Simulation summary

an O vacancy close to the interface between SiO₂ and 4H-SiC(112̄0) (1.7 Å deep in the a-SiO₂ layer measured from interface 2, bonded to 2 Si) was studied in HISS (remark: one site in one model; a metastable level in HSE06; the defect moves or rebonds away from this site; the same calculation in HSE06 missed its lab check), where its transition level above valence band of 4H-SiC (+2/+1) equals 1.38 eV and its transition level above valence band of 4H-SiC (+1/0) equals 1.41 eV.